formula & case & theory & remark & transition-state energy (relative to the separated reactants) [eV] & activation barrier (from the adsorbed state) [eV] & shift of the transition-state energy by the inhibitor (inhibited less uninhibited surface, each at its best site) [eV] \\
\hline
amorphous-like RuO$_{2}$ layer on Ru(0001) with 3.8 surface OH per nm² (modelling Ru's native oxide) & reaction O-H* + Ru(tmm)(CO)3 → O-Ru(CO)3(tmm·H)* (Ru(tmm)(CO)3 = tricarbonyl(trimethylenemethane)ruthenium) at a full inhibitor layer of bis(dimethylamino)dimethylsilane (bound by SiMe2(NMe2)2 + H* → SiC4H12N* + C2H7N; 1.9 per nm²), 1.57 nm² cell & rev-vdW-DF2//r²SCAN+rVV10 & not checked against measurements; from a constrained structure, not a true saddle; its electronic state is in doubt; one patch of a glass that a learned potential made; the true top may be higher & 1.32 & 1.78 & 1.21 \\